Computed values

Q: What does DFT-LDA give for a neutral Nb-on-Ta antisite in HfTaNb (#156) (27 atoms per supercell)?
A: The density of states within about 0.4 eV of the Fermi energy is 1.309 states/eV per atom.

Q: What does SCAN+rVV10 give for a neutral Si-on-Mg antisite in Mg2Pt4AlSi3 (P-4m2) (40-atom cell)?
A: The density of states within about 0.4 eV of the Fermi energy is 0.374 states/eV per atom.

Q: What does HISS give for Zn2GaNO2(100) (#36) (4.8 Å thick)?
A: The E_vac − E_VBM is 6.55 eV.

Task: estimate the HSE06 hybrid DFT result for Cl substituting for N in InN (F-43m) (1 in 16) (remark: doubtful).
Answer: total spin magnetic moment of the cell 0.250 μ_B and highest spin moment of any atom 0.009 μ_B

Q: What does HSE06 hybrid DFT give for fcc Cu?
A: The density of states within about 0.4 eV of the Fermi energy is 0.247 states/eV per atom.

Q: What does HSE06 hybrid DFT give for La8Ge5As (#82)?
A: The density of states within about 0.4 eV of the Fermi energy is 0.547 states/eV per atom.

Task: estimate the PBEsol+D3(BJ) result for SrCaGe(100) (#129) (12.2 Å thick) (remark: doubtful: the gap is so narrow that the bands may be crossed or inverted).
Answer: theoretical minimum direct energy gap 0.120 eV

Q: What does HSE06 hybrid DFT give for Ru at the Zr position in Al4Zr2C5 (#166) (1 in every 8 substituted)?
A: The density of states within about 0.4 eV of the Fermi energy is 0.182 states/eV per atom.

Q: What does DFT (PBEsol) give for W at the Nb position (site 3 of 3) in Ti2Nb4N3 (#8) (1 in every 12 substituted)?
A: The density of states within about 0.4 eV of the Fermi energy is 0.403 states/eV per atom.

Task: estimate the r2SCAN+SOC result for the neutral Sr vacancy in SrAl3Si (#107) (pure-element reservoirs, 45-atom supercell) (remark: doubtful: it includes the strain energy of another functional's geometry).
Answer: E_f 2.26 eV

Task: estimate the SevenNet-0 (machine-learned potential) result for NiHfAs2 (Pnma).
Answer: formation energy from the elements -0.66 eV per atom

Q: What does HSE06 hybrid DFT give for a (100) film of RuIn3 (about 10 Å thick, with Tl for the outermost In)?
A: The theoretical electronic band gap is 0.00 eV.

Task: estimate the r2SCAN meta-GGA result for Fe at the Co position in PdCoGe (#189) (1 in every 9 substituted) (remark: not the ground state; doubtful: the cells may differ in a second way, such as a distortion that only some of them made, so their differences needn't come from the stated change).
Answer: density of states within about 0.4 eV of the Fermi energy 0.425 states/eV per atom, spin polarisation in the vicinity of the Fermi level -39.19 % and total spin magnetic moment of the cell 12.47 μ_B

Task: estimate the r2SCAN meta-GGA result for La2RuN3 (Immm).
Answer: a 3.679 Å, lattice parameter b 3.801 Å and cell length c 13.22 Å

Q: What does HSE06 hybrid DFT give for the neutral Mg self-interstitial in MgCu2SiS2Se2 (#5) (32 atoms per supercell)?
A: The theoretical max. energy gap near E_F is 1.572 eV and the theoretical energy gap between occupied and unoccupied states is 1.572 eV.

Task: estimate the r2SCAN meta-GGA result for Sr2SbSnP (#11).
Answer: theoretical minimum direct energy gap 0.997 eV

Task: estimate the PET-OMat-S (machine-learned potential) result for TaNi3(0001) (#166) (12.8 Å thick).
Answer: surface energy per unit area 2.10 J/m²

Q: What does HSE06 hybrid DFT give for Mg3RhCu2In3(10-10) (#189) (6.6 Å thick) (remark: doubtful)?
A: The WF is 4.11 eV.

Q: What does DFT (PBEsol) give for a (100)-cut slab of CeCu2Si2 (thickness ≈ 8 Å)?
A: The WF is 3.96 eV.

Task: estimate the HSE06 hybrid DFT result for the neutral S vacancy (site 6 of 6) in Mg3Cd5S6Se2 (#8) (pure-element reservoirs, 32-atom supercell) (remark: doubtful: it includes the strain energy of another functional's geometry).
Answer: E_f 3.63 eV

Task: estimate the HSE06 hybrid DFT result for CdHg2STe2(100) (#36) (13.3 Å thick).
Answer: mean nearest-neighbour (NN) spacing 2.642 Å, geometric slab thickness excluding atomic radii 11.50 Å and shortest nearest-neighbor distance 2.553 Å

Task: estimate the HSE06 hybrid DFT result for Tl substituting for Pb (site 1 of 4) in Pb4Sn2S3Se3 (Cm) (12.5% Tl).
Answer: theoretical max. energy gap near E_F 0.513 eV and theoretical energy gap between occupied and unoccupied states 0.000 eV

Task: estimate the HSE06 hybrid DFT result for the (110) surface of TaSi2C3 (Cmc21) (4.9 Å film).
Answer: density of states within about 0.2 eV of the Fermi energy 0.271 states/eV per atom

Q: What does r2SCAN meta-GGA give for NiCu2Zn3 (P4/mmm)?
A: The a is 2.671 Å, the cell length c is 10.23 Å, the ρ_calc is 8.687 g/cm^3, the mean nearest-neighbour (NN) spacing is 2.529 Å and the average distance from Ni to its 12 nearest neighbors is 2.549 Å.

Q: What does HSE06 hybrid DFT give for a neutral Ge-on-Si antisite (site 4 of 5) in GeSi11 (#157) (supercell of 36 atoms, under silicon-rich conditions) (remark: doubtful: it includes the strain energy of another functional's geometry)?
A: The E_f is -0.14 eV.

Task: estimate the rMS-RPBEl result for the (11-20) surface of RbNaTeBr6 (P312) (14.7 Å film).
Answer: conduction band minimum below the vacuum level 4.51 eV

Task: estimate the rev-vdW-DF2 result for PdGeS3 (#36).
Answer: atomic volume 21.5 Å^3/atom

Task: estimate the DFT (PBEsol) result for a neutral vanadium-on-Pt antisite (12-fold site) in V2FePt6 (#189) (27 atoms per supercell) (remark: not the ground state; doubtful).
Answer: density of states within about 0.4 eV of the Fermi energy 0.929 states/eV per atom, spin polarisation in the vicinity of the Fermi level -6.09 %, total spin magnetic moment of the cell 6.032 μ_B and highest spin moment of any atom 2.808 μ_B

Task: estimate the BLYP result for MgRh5Zn4(110) (#123) (4.2 Å thick).
Answer: density of states within about 0.2 eV of the Fermi energy 1.477 states/eV per atom

Task: estimate the r2SCAN meta-GGA result for ZrVGe(001) (#139) (7.2 Å thick).
Answer: density of states within about 0.2 eV of the Fermi energy 0.784 states/eV per atom

Task: estimate the r2SCAN+rVV10 result for TiCoNi4Al4 (#8).
Answer: atomic volume 11.9 Å^3/atom

Task: estimate the SevenNet-0 (machine-learned potential) result for ScRhAu2 (#139) (remark: doubtful: it relaxed to a cell whose proportions differ from the given one's by over 8%).
Answer: atomic volume 17.1 Å^3/atom